First-principles data

Within RPBE ΔSCF on r2SCAN+rVV10 geometries, an N atom (bonded to 3 Ir of the surface) of adsorbed atomic N on Ir(111), with a quarter layer of O in fcc hollows (2×2) (coverage 0.98 per nm²) (remark: not checked against measurements) is found to have a N 1s BE shift from N with 3 bonded H neighbors in NH3 vapor (WF of the adsorbate-free surface added) of -2.83 eV. One Ne atom in hydrogenated amorphous silicon carbonitride (SiCN:H) with 21% H (modelled as Si46N32C26H28) (at one cell's bottleneck, in a ring of 9 Si, 4 C and 5 N atoms, centred 1.45 Å from the nearest atom of the undisturbed glass, closest contact Ne to H 1.82 Å) was studied in transition-state theory on r2SCAN+rVV10 (remark: not checked against measurements; the glass is a bond-switching model; uncertain by an order of magnitude or more; a real film may be far more permeable), where its log10 P at 25 °C for that cell (dilute-gas permeability P in mol/(m·s·Pa)) equals -31.1, its log10 P at 200 °C for that cell (dilute-gas permeability P in mol/(m·s·Pa)) equals -24.8 and its log10 P at 400 °C for that cell (dilute-gas permeability P in mol/(m·s·Pa)) equals -21.5. Within DD-PBE0 on HSE06 geometries, Zr replacing Si (Zr_Si) in alpha-quartz SiO2 (charge -1, spin 1/2, about C2 symmetry, nucleus: Zr with 4 O at 2.00 to 2.02 Å, part of the defect and with the most spin) (remark: not checked against measurements; a lower, rearranged state exists) is found to have a ⁹¹Zr quadrupole coupling constant C_Q of -64.0 MHz. Within LAK on r2SCAN geometries, a Zn atom (bonded to 4 O; 3.50 Å from the defect) at interstitial H (charge -1; as H on metal; nearest metals Zn at 1.7 Å, Zn at 1.7 Å, Ga at 2.2 Å, In at 2.8 Å and In at 3.0 Å) in amorphous InGaZnO4 (remark: such values missed their lab check; a learned potential made the glass; usually not the lowest form at this charge) is found to have a ⁶⁷Zn quadrupole coupling constant (C_Q) of 23.0 MHz. Within r2SCAN+rVV10, Si2Cl6 adsorbed on bare cubic TaN(100), distorted (coverage 0.65 per nm², intact) (remark: partly dissociated, with a bond stretched by over 18%; the thin slab distorts; the surface is metastable, as it has a lower form) is found to have a Bader net charge on the adsorbed molecule or its fragments of -1.20 e and an adsorption-induced work function change of 0.87 eV. The etch step H(g) → H (on the site's own Si), with the surface's Si-Si (the named bond) parted (the first reaction of H• near the Si-Si back bond of (*Si)(*SiH)SiH2; once the site has reacted with 1 H2) on (110)-oriented silicon in which every top surface atom carries one H atom (periodic slab with a lateral area of 1.25 nm²) was studied in r2SCAN+rVV10 (remark: not checked against measurements), where its product energy relative to the separated reactants equals -1.49 eV. An In atom (with a share of the trapped electrons; neighbours O at 2.10, 2.18 and 2.40 Å; H at 2.11 Å; nearest metal In at 2.82 Å; 1.4 Å from the defect) at an O vacancy holding one H (charge -1; as H on metal; the missing O was bonded to 2 In and 1 Ga; nearest metals In at 1.4 Å, In at 1.9 Å, Ga at 2.2 Å, In at 3.4 Å and In at 3.4 Å) in amorphous In-Ga oxide (In:Ga = 2:1) was studied in LAK ΔSCF on r2SCAN geometries (remark: not checked against measurements; a learned potential made the glass; metals trap two of the electrons, and in HSE06 such forms are almost never as stable as charge +1; without the cell's charged background, about 0.2 eV higher per unit of positive charge), where its In 3d chemical shift in binding energy, referenced to the average of all In sites in the defect-free film equals -0.18 eV. An O atom (bonded to 2 Ga and 2 Zn; to 2 Ga and 1 Zn without the defect; 3.72 Å from the defect) at interstitial H (charge +1; as a hydroxyl; nearest metals Zn at 2.3 Å, Ga at 2.4 Å, Zn at 2.6 Å, Zn at 2.8 Å and Ga at 3.1 Å) in gallium zinc oxide (amorphous, 2 Ga per 1 Zn) was studied in r²SCAN (remark: such values missed their lab check; a learned potential made the glass), where its ¹⁷O NMR quadrupolar coupling parameter C_Q equals -4.03 MHz and its electric field gradient asymmetry parameter equals 0.50.